Crystal; Space group; Case; Functional; Remark; Result
CsNa2CuO2; I4/mmm; point defect V_Cs^{0}, 30-atom supercell; PBEsol; -; "total magnetization of the cell 1 μ_B; largest single-site spin moment (m_max) 0.098 μ_B"
Au8In; C2/m; -; LDA; doubtful; DOS near EF (about ±0.2 eV) 0.304 states/eV per atom
UIrSi3(100) surface; I4mm; film thickness 6.2 Å; PBEsol; -; "DOS near EF (about ±0.2 eV) 1.648 states/eV per atom; spin polarisation in the vicinity of the Fermi level 63.71 %; largest single-site spin moment (m_max) 2.062 μ_B"
CaZnPb; P63mc; -; LDA; -; DOS near EF (about ±0.2 eV) 0.148 states/eV per atom
Ba2AuP; R3m; -; PBEsol; -; cell volume per atom 35 Å3/atom
Mn2FePtNiPd7; Cm; -; r2SCAN+rVV10; doubtful: it includes the strain energy of another functional's geometry; energy of mixing ΔE_mix (reference states: Mn2FePtNi8 and Mn2FePtPd8, both in space group Cm) 11.75 meV atom⁻¹
Sn4PtS9Se; Cm; sheet, 1 layer; rVV10; doubtful; ionisation energy 6.6 eV
MnRh2Sb; I4/mmm; (100) surface, 8.2 Å film; PBEsol+DMFT; -; "largest local d moment surviving at long times in the paramagnet 4.135 μ_B; maximum equal-time d-shell moment 4.199 μ_B"
YSc5S6(010) surface; C2/m; film thickness 16.5 Å; r²SCAN; -; DOS near EF (about ±0.2 eV) 0.450 states/eV per atom
Nb2Mo2AlC3; P63/mmc; -; optB88-vdW; -; DOS near EF (about ±0.4 eV) 0.468 states/eV per atom
Ti4InBiN2(11-20) surface; P-6m2; film thickness 6.4 Å; r2SCAN+SOC; -; DOS near EF (about ±0.2 eV) 0.629 states/eV per atom
YNbSn; P4/nmm; (100) surface, 8.3 Å film; HSE06; -; calculated Eg 0.0 eV
HfTi2MoN4(11-20) surface; P-3m1; film thickness 7.3 Å; HISS; doubtful: it includes the strain energy of another functional's geometry; surface formation energy 2.4 J/m2
MgCd4SeTe4; Cm; -; r²SCAN; -; "calculated widest DOS gap near the Fermi level EF 0.976 eV; calculated HOMO-LUMO gap 0.976 eV"
CuInTe2; I-42d; point defect Mo_In, 1 out of 8; r2SCAN+rVV10; -; substitution energy E_sub 2.7 eV
Mg3ZnAl3Ge2; P-62m; -; r2SCAN+rVV10; -; cell volume per atom 18 Å3/atom
Hf5RhSb2(100) surface; I4/mcm; film thickness 10.9 Å; SOGGA; -; DOS near EF (about ±0.2 eV) 1.046 states/eV per atom
MoAlSb; I4mm; -; HSE06; -; calculated Eg 0.0 eV
Hf2TiMoSi2(100) surface; P21/m; film thickness 13.8 Å; PBEsol; -; DOS near EF (about ±0.2 eV) 0.643 states/eV per atom
HgIn2PbCl4; C2/m; point defect Sn_In, 1 out of 6; HSE06; -; substitution energy E_sub 1.4 eV
TiTa2Nb5C4; P3m1; Mn substituting for Ti, 1 in 4; PBEsol; -; "DOS near EF (about ±0.4 eV) 0.533 states/eV per atom; spin polarisation in the vicinity of the Fermi level 0.74 %; total magnetization of the cell 1.153 μ_B; largest single-site spin moment (m_max) 1.397 μ_B"
Mg8Sb3AsN2; Amm2; -; vdW-DF3-opt2; -; DOS near EF (about ±0.4 eV) 0.406 states/eV per atom
HfTi2SiO8; Cmm2; Fe substituting for Ti (site 2 of 2), 1 in 4; r²SCAN; -; "total magnetization of the cell 4 μ_B; largest single-site spin moment (m_max) 3.217 μ_B"
NbW; P4/nmm; -; TM; -; "DOS near EF (about ±0.2 eV) 0.628 states/eV per atom; Fermi velocity averaged over the Fermi surface 6.923 10⁵ m/s"